DFT results

Calculations on TiV5Pt2 (P-4m2) with PBEsol+DMFT yield a max. long-lived d moment (PM state) of 0.343 Bohr magnetons, a largest instantaneous d-shell magnetic moment of 1.938 Bohr magnetons and a quasiparticle mass enhancement 1/Z of 1.328.

With PBEsol+DMFT, we obtain for the Co(Fe) defect in FeSi (Pm-3m) (1 in 16) a max. long-lived d moment (PM state) of 0.301 Bohr magnetons and a largest instantaneous d-shell magnetic moment of 1.565 Bohr magnetons.

With PBEsol+DMFT, we obtain for F substituting for O (site 1 of 4) in LaLuNb2O8 (P2) (1 in 16) a max. long-lived d moment (PM state) of 0.820 Bohr magnetons and a largest instantaneous d-shell magnetic moment of 1.490 Bohr magnetons.

Calculations on Ba4CrCuF12 (C2/m) with PBEsol+DMFT yield a max. long-lived d moment (PM state) of 2.923 Bohr magnetons and a largest instantaneous d-shell magnetic moment of 3.002 Bohr magnetons.

Calculations on a neutral F vacancy (3-fold site) in Sr2CuF6 (Cmce) (36-atom cell) with PBEsol+DMFT yield a max. long-lived d moment (PM state) of 0.963 Bohr magnetons and a largest instantaneous d-shell magnetic moment of 0.988 Bohr magnetons.

Calculations on a (100)-oriented CrIr2Rh surface (I-4m2) (7.5 Å film) with PBEsol+DMFT yield a max. long-lived d moment (PM state) of 4.082 Bohr magnetons and a largest instantaneous d-shell magnetic moment of 4.217 Bohr magnetons.

With PBEsol+DMFT, we obtain for T′-La2CuO4 a max. long-lived d moment (PM state) of 0.149 Bohr magnetons and a largest instantaneous d-shell magnetic moment of 0.727 Bohr magnetons.

Calculations on Ti6CON (P42nm) with PBEsol+DMFT yield a max. long-lived d moment (PM state) of 0.100 Bohr magnetons, a largest instantaneous d-shell magnetic moment of 1.580 Bohr magnetons and a quasiparticle mass enhancement 1/Z of 1.194.

With PBEsol+DMFT, we obtain for the Fe(Rh) defect in ScHfRhZn (F-43m) (1 in 8) a max. long-lived d moment (PM state) of 0.382 Bohr magnetons and a largest instantaneous d-shell magnetic moment of 1.806 Bohr magnetons.

With PBEsol+DMFT, we obtain for Ru substituting for In in wolframite-type InVO4 (P2/c) (1 in 8) a max. long-lived d moment (PM state) of 0.888 Bohr magnetons and a largest instantaneous d-shell magnetic moment of 1.505 Bohr magnetons.

Calculations on Y2CoAl (P4/mmm) with PBEsol+DMFT yield a max. long-lived d moment (PM state) of 0.745 Bohr magnetons and a largest instantaneous d-shell magnetic moment of 1.597 Bohr magnetons.

Calculations on the (110) surface of LaTa2Fe3 (P4/mmm) (8.6 Å film) with PBEsol+DMFT yield a max. long-lived d moment (PM state) of 1.212 Bohr magnetons, a largest instantaneous d-shell magnetic moment of 2.082 Bohr magnetons and a quasiparticle mass enhancement 1/Z of 2.026.

With PBEsol+DMFT, we obtain for a (110)-oriented TiVZn4 surface (P4/mmm) (3.8 Å film) a max. long-lived d moment (PM state) of 1.311 Bohr magnetons, a largest instantaneous d-shell magnetic moment of 2.369 Bohr magnetons and a quasiparticle mass enhancement 1/Z of 2.098.

With PBEsol+DMFT, we obtain for Cr substituting for Bi in Ba2BiTaO6 (R-3) (1 in 4) a max. long-lived d moment (PM state) of 2.984 Bohr magnetons and a largest instantaneous d-shell magnetic moment of 3.109 Bohr magnetons.

With PBEsol+DMFT, we obtain for the V(Pt) (q = 0) defect in Ti2IrPtCu2Al2 (P-4m2) (32-atom cell) a max. long-lived d moment (PM state) of 0.165 Bohr magnetons and a largest instantaneous d-shell magnetic moment of 1.600 Bohr magnetons.

With PBEsol+DMFT, we obtain for the (100) surface of CaRuAsF (P4/nmm) (12.1 Å film) a max. long-lived d moment (PM state) of 0.174 Bohr magnetons, a largest instantaneous d-shell magnetic moment of 1.476 Bohr magnetons and a quasiparticle mass enhancement 1/Z of 1.172.

With PBEsol+DMFT, we obtain for a vanadium dopant on a Ti site in TiCo4Au (F-43m) (1 in 4) a max. long-lived d moment (PM state) of 0.672 Bohr magnetons and a largest instantaneous d-shell magnetic moment of 2.082 Bohr magnetons.

With PBEsol+DMFT, we obtain for a (11-20)-oriented Co2Pt2Ni3 surface (R-3m) (5.2 Å film) a max. long-lived d moment (PM state) of 1.740 Bohr magnetons and a largest instantaneous d-shell magnetic moment of 1.937 Bohr magnetons.

Calculations on a (001) film of AgNiO2 (about 7 Å thick (on the ordered crystal's own axes), with Au for the outermost Ag) with PBEsol+DMFT yield a max. long-lived d moment (PM state) of 1.435 Bohr magnetons and a largest instantaneous d-shell magnetic moment of 1.652 Bohr magnetons.

With PBEsol+DMFT, we obtain for MgCo2V2O8 (C2/m) a max. long-lived d moment (PM state) of 2.822 Bohr magnetons and a largest instantaneous d-shell magnetic moment of 2.859 Bohr magnetons.

With PBEsol+DMFT, we obtain for a neutral Cr vacancy in Mn2Cr3GaS8 (R-3m) (28-atom cell) a max. long-lived d moment (PM state) of 4.465 Bohr magnetons and a largest instantaneous d-shell magnetic moment of 4.532 Bohr magnetons.

With PBEsol+DMFT, we obtain for Cs2Ag2CrTe4 (C2/m) a max. long-lived d moment (PM state) of 3.564 Bohr magnetons and a largest instantaneous d-shell magnetic moment of 3.750 Bohr magnetons.

With PBEsol+DMFT, we obtain for the (010) surface of PtPd5GeSi2 (Amm2) (11.2 Å film) a max. long-lived d moment (PM state) of 0.014 Bohr magnetons, a largest instantaneous d-shell magnetic moment of 0.730 Bohr magnetons and a quasiparticle mass enhancement 1/Z of 1.008.

Calculations on a (100)-oriented orthorhombic CaNbO3 surface (8.5 Å film) with PBEsol+DMFT yield a max. long-lived d moment (PM state) of 0.384 Bohr magnetons, a largest instantaneous d-shell magnetic moment of 1.496 Bohr magnetons and a quasiparticle mass enhancement 1/Z of 1.441.

Calculations on Mn2CoGe (F-43m) with PBEsol+DMFT yield a max. long-lived d moment (PM state) of 3.331 Bohr magnetons and a largest instantaneous d-shell magnetic moment of 3.532 Bohr magnetons.

Calculations on the Cd(Li) defect in LiLa2FeO6 (R-3) (1 in 4) with PBEsol+DMFT (remark: not the ground state) yield a max. long-lived d moment (PM state) of 2.915 Bohr magnetons and a largest instantaneous d-shell magnetic moment of 3.167 Bohr magnetons.

Calculations on KSr2Nb3O9 (P-3m1) with PBEsol+DMFT yield a max. long-lived d moment (PM state) of 0.144 Bohr magnetons and a largest instantaneous d-shell magnetic moment of 1.444 Bohr magnetons.

With PBEsol+DMFT, we obtain for the Cr(V) defect in TaVSi2As2 (P4mm) (1 in 4) a max. long-lived d moment (PM state) of 0.756 Bohr magnetons and a largest instantaneous d-shell magnetic moment of 2.031 Bohr magnetons.

With PBEsol+DMFT, we obtain for the H(O) defect (4-fold site) in Ti4O5 (I4/m) (1 in 20) a max. long-lived d moment (PM state) of 0.426 Bohr magnetons and a largest instantaneous d-shell magnetic moment of 1.505 Bohr magnetons.

With PBEsol+DMFT, we obtain for HfFeIr2Co2Ga2 (P-4m2) a max. long-lived d moment (PM state) of 2.512 Bohr magnetons and a largest instantaneous d-shell magnetic moment of 2.738 Bohr magnetons.

Calculations on the Pd(Ge) defect in half-Heusler TiPtGe (1 in 8) with PBEsol+DMFT yield a max. long-lived d moment (PM state) of 0.124 Bohr magnetons and a largest instantaneous d-shell magnetic moment of 1.580 Bohr magnetons.

Calculations on a (001)-oriented orthorhombic LuFeO3 surface (Pnma) (10.1 Å film) with PBEsol+DMFT yield a max. long-lived d moment (PM state) of 4.693 Bohr magnetons and a largest instantaneous d-shell magnetic moment of 4.721 Bohr magnetons.